Calculated properties

compound	space group	case	functional	remark	result
Pd$_6$BBi$_2$	Fm$\bar{3}$m, #225	(111)-oriented surface, d$_{slab}$ = 9.6 Å	PBEsol	doubtful	mean density of states in a window of roughly ±0.2 eV centred on E$_F$ 0.543 states/eV per atom
Sb$_6$S$_2$Se$_2$Te$_5$	C2/m, #12	-	r2SCAN+D3(BJ)	-	avg. interlayer spacing 10.17 angstrom
Rh$_3$Sn	Fmmm, #69	-	r²SCAN	-	mean density of states in a window of roughly ±0.4 eV centred on E$_F$ 1.047 states/eV per atom; Hill-averaged shear modulus G$_H$ 86.42 GPa; Hill Young's modulus E$_H$ 229.8 GPa; polycrystalline Poisson's ratio ν (Hill average) 0.329; polycrystalline longitudinal sound velocity 5.375 km/s; speed of sound (shear waves, polycrystal) 2.712 km/s
Ag5Se	P-62m	(10-10) surface, 13.1 Å film	HISS	-	calculated bandgap 0.00 eV
AuAg	P$\bar{3}$m1, #164	(10$\bar{1}$0)-oriented surface, d$_{slab}$ = 9.9 Å	r²SCAN	-	mean density of states in a window of roughly ±0.2 eV centred on E$_F$ 0.270 states/eV per atom
V$_3$BC	Cmcm, #63	-	HSE06	doubtful: it includes the strain energy of another functional's geometry	ΔE$_f$ -0.75 eV atom⁻¹
SrZn2	P63/mmc	(10-10) surface, 15.0 Å film	SOGGA	-	mean density of states in a window of roughly ±0.2 eV centred on E$_F$ 0.566 states/eV per atom
Hf6FeCo2N6	Fmmm	-	PET-OMat-S (machine-learned potential)	-	speed of sound (shear waves, polycrystal) 3.296 km/s; Debye temperature from elastic constants 480.1 K
Mg$_3$Cd$_3$S$_2$Te$_4$	P1, #1	Sb$_{\mathrm{Te}}$ center (site 3 of 4), 1/12 substitution	PBEsol	-	calculated maximum bandgap in the neighbourhood of the Fermi energy 0.822 eV; calculated gap between the highest occupied and lowest unoccupied levels 0.000 eV
Ba$_5$Ge$_2$Bi	Fmmm, #69	Al$_{\mathrm{Ge}}$ center, 1/8 substitution	r2SCAN+SOC	-	mean density of states in a window of roughly ±0.4 eV centred on E$_F$ 0.510 states/eV per atom
Mg3Se2Te	Cc	(010) surface, 6.5 Å film	PBEsol	-	calculated lowest direct bandgap 2.513 eV
CaHfIr	P4/nmm, #129	(100)-oriented surface, d$_{slab}$ = 9.0 Å	vdW-DF-C09	doubtful: it includes the strain energy of another functional's geometry	surface energy γ 1.60 J/m^2
In$_3$Ga$_2$N$_5$	Imm2, #44	v$_{\mathrm{N}}^{0}$ center (site 1 of 3), 30-atom simulation cell	r²SCAN	-	mean outward NN displacement Δr around the defect 0.003 angstrom; maximum atomic displacement in the host lattice 0.227 angstrom
L10 TaIr	-	H$_{\mathrm{i}}^{0}$ center, Ta-rich environment, 32 atoms per supercell	PBEsol	-	formation enthalpy -0.01 eV
Cd$_2$HgZnSe$_4$	Amm2, #38	v$_{\mathrm{Cd}}^{0}$ center, 32-atom simulation cell	r2SCAN+D4	-	calculated maximum bandgap in the neighbourhood of the Fermi energy 0.783 eV; calculated gap between the highest occupied and lowest unoccupied levels 0.000 eV
Ta2V2C3	C2/m	(001) surface, 5.0 Å film	r2SCAN+SOC	-	vacuum work function 3.99 eV